Computed values

HSE predicts that a Ge substitutional on P in triclinic H₃Sn₂PCO₃Cl₂ [P1̄] (1 in 4) has a theoretical widest gap near the Fermi level of 2.908 eV, a theoretical gap between filled and empty levels of 1.150 eV, a net spin moment of the cell of 1 μB and a largest spin moment on one atom of 0.198 μB. OFR2 gives a neutral vacant Mn site in tetragonal KMnCl₃ (potassium manganese chloride) [I4/mcm] (30-atom cell) a theoretical widest gap near the Fermi level of 0.623 eV and a theoretical gap between filled and empty levels of 0.000 eV. DD-PBE0 predicts that a neutral Ge-on-Si antisite (site 1 of 5) in Ge2Si9C [Cm] (48-atom cell) has a theoretical widest gap near the Fermi level of 0.781 eV and a theoretical gap between filled and empty levels of 0.781 eV. HSE predicts that a Cu substitutional on Zn in tetragonal BeZnS₂ (beryllium zinc sulfide) [I4̄2d] (1 in 8) has a theoretical widest gap near the Fermi level of 3.487 eV, a theoretical gap between filled and empty levels of 0.000 eV and a largest spin moment on one atom of 0.332 μB. r²SCAN predicts that a Cu substitutional on P in orthorhombic Ag₃PSe₄ [Pmn2₁] (1 in 4) has a theoretical widest gap near the Fermi level of 0.809 eV and a theoretical gap between filled and empty levels of 0.000 eV. DD-r2SCANH predicts that a P substitutional on Al in chalcopyrite AlAgSe₂ (1 in 8) has a theoretical widest gap near the Fermi level of 1.818 eV and a theoretical gap between filled and empty levels of 1.818 eV. Measurements on undoped AlAgSe2 (chalcopyrite, I-42d) find a band gap of 2.55 eV. r2SCANh predicts that As substituting for S (site 1 of 2) in Zn3S2Te [Cc] (1 in 12) has a theoretical widest gap near the Fermi level of 1.934 eV and a theoretical gap between filled and empty levels of 0.000 eV. HSE gives a P substitutional on S (site 2 of 3) in β-LaS₂ (1 in 32) (remark: doubtful) a theoretical widest gap near the Fermi level of 0.640 eV, a net spin moment of the cell of 1 μB and a largest spin moment on one atom of 0.292 μB. HSE gives a neutral Mg vacancy (site 3 of 3) in Mg3GaAlN4 [Cc] (36-atom cell) a theoretical widest gap near the Fermi level of 2.642 eV, a theoretical gap between filled and empty levels of 0.000 eV and a largest spin moment on one atom of 0.434 μB. r2SCAN+SOC predicts that Se substituting for S (5-fold site) in BaLaAgS3 [Cmcm] (1 in 18) has a theoretical widest gap near the Fermi level of 2.151 eV and a theoretical gap between filled and empty levels of 2.151 eV. SCAN+rVV10 gives monoclinic Zn₅Hg₃S₄Se₄ [Pm] a theoretical widest gap near the Fermi level of 0.710 eV and a theoretical gap between filled and empty levels of 0.710 eV. r2SCAN+D3(BJ) predicts that a 2D sheet of ordered As₂S₁.₅Te₁.₅ has a theoretical widest gap near the Fermi level of 1.000 eV and a theoretical gap between filled and empty levels of 1.000 eV. r²SCAN gives Mg substituting for Bi in Bi2O2Te [I4/mmm] (10% Mg) a theoretical widest gap near the Fermi level of 0.285 eV and a theoretical gap between filled and empty levels of 0.000 eV. rVV10 predicts that trigonal ZrTiSnS₆ (zirconium titanium tin sulfide) [P3m1] has a theoretical widest gap near the Fermi level of 0.391 eV and a theoretical gap between filled and empty levels of 0.391 eV. DD-RSH-CAM gives a Sb substitutional on Si (6-fold site) in hexagonal BaSi₄O₉ [P6̄c2] (1 in 8) a theoretical widest gap near the Fermi level of 3.714 eV, a theoretical gap between filled and empty levels of 3.035 eV, a net spin moment of the cell of 1 μB and a largest spin moment on one atom of 0.411 μB. HSE gives a Nb substitutional on Sn in LiNbO3-type SnZnO₃ [R3c] (12.5% Nb) (remark: doubtful: a missing or small moment may come from starting with too little spin, or none) a theoretical widest gap near the Fermi level of 3.199 eV. As measured, undoped SnZnO3 (R3c) has a band gap of 3.4 eV.